Simulation summary

Calculations on a (001)-oriented CuZn2AlS4 surface (P-42m) with the study of adsorption in HSE06 (starting from r2SCAN's structures) yield a CO adsorption energy (HSE06) of -0.17 eV.

Calculations on YAl4N5 (R3m) with r2SCAN meta-GGA yield a volume per atom of 11 A^3/atom.

With rev-vdW-DF2, we obtain for Ca2HfP2Se (P-3m1) a net magnetization of 0.0 μB/atom.

With r2SCAN meta-GGA, we obtain for LaAu3O6 (C2/c) a net magnetization of 0.0 μB/atom.

With r2SCAN meta-GGA, we obtain for Ta3S2 (Aem2) a bulk modulus B_0 of 129 GPa.

Calculations on Sr3Zn2As2Se2 (R-3m) with r2SCAN+rVV10 yield a modulus of rigidity of 35 GPa and a Young modulus of 86 GPa.

Calculations on KMgAs (P4/nmm) with r2SCAN+rVV10 yield a modulus of rigidity of 20 GPa and a Young modulus of 51 GPa.

With r2SCAN+U, at the excited state's structure, we obtain for Sr3Lu(BO3)3 (R-3) (site: Lu2) a Ce³⁺ 5d level depth below the CBM of 1.38 eV.

Calculations on La3SiN4 (I4/mcm) with r2SCAN meta-GGA yield a net magnetization of 0.0 μB/atom.

With r2SCAN+U+rVV10, we obtain for MgTiMo(PO4)3 (R3c) a heat of formation of -2.6 eV atom⁻¹.

Calculations on Li7Ti4O12 (P2/m) with r2SCAN+U yield a modulus of rigidity of 57 GPa and a Young modulus of 144 GPa.

With r2SCAN+rVV10, we obtain for CdAl2Te4 (Pc) a volume per atom of 32 A^3/atom.

With r2SCAN+rVV10, we obtain for Mg9Zn2O10(OH)F (P2/m) a volume per atom of 9 A^3/atom.

Calculations on Li2MgSnSe4 (Pc) with r2SCAN+rVV10 yield a theoretical density of 3.85 g/cm³, an energy relative to the most stable decomposition products of -10 meV atom⁻¹ and a cohesive energy per atom of 3.51 eV atom⁻¹. In the lab, Li2MgSnSe4 (orthorhombic) shows a density of 3.867 g/cm³ (calculated from X-ray cell).

Calculations on a (10-11)-oriented FeAl2Si surface (P63/mmc) (non-spin-polarized) with r2SCAN meta-GGA yield a surface energy σ of 1.5 J m⁻².

Calculations on AlGe14As (R3m) with r2SCAN meta-GGA yield a theoretical density of 5.04 g/cm³, an energy relative to the most stable decomposition products of 65 meV atom⁻¹, a cohesive energy per atom of 3.81 eV atom⁻¹ and a density of states at the Fermi energy of 0.02 per eV per atom.

With r2SCAN meta-GGA, we obtain for La2CdAs2P2 (P-1) a theoretical density of 5.62 g/cm³ and a cohesive energy per atom of 4.11 eV atom⁻¹.

With HSE06 hybrid DFT, we obtain for Tl2ThI6 (C2/c) a calculated direct gap E_g^dir of 2.93 eV and a calculated fundamental gap including spin–orbit effects of 2.69 eV.

With learned potential, on a structure that it relaxed and DFT didn't, we obtain for a (100)-oriented B2 IrAl surface (Pm-3m) an E_ads of CO (MLIP energy and geometry, no DFT relaxation) of -1.03 eV.

Calculations on Ca9As2Se6 (P-31m) with r2SCAN meta-GGA yield a modulus of rigidity of 28 GPa and a Young modulus of 69 GPa.

With r2SCAN meta-GGA, we obtain for a (110)-oriented Mg2CuZn3 surface (P4332) a surface energy σ of 1.2 J m⁻².

With r2SCAN meta-GGA, we obtain for Sc2BeB2C (P-6m2) a theoretical density of 3.63 g/cm³, an energy relative to the most stable decomposition products of 5 meV atom⁻¹, a cohesive energy per atom of 6.03 eV atom⁻¹ and a density of states at the Fermi energy of 0.32 per eV per atom.

With r2SCAN meta-GGA, we obtain for Sc3Zr5Ga2C5Br (R3m) a volume per atom of 16 A^3/atom.

With r2SCAN meta-GGA, we obtain for SrMg3Rh2 (P6/mmm) a theoretical density of 4.84 g/cm³, an energy relative to the most stable decomposition products of 68 meV atom⁻¹, a cohesive energy per atom of 3.28 eV atom⁻¹ and a density of states at the Fermi energy of 0.34 per eV per atom.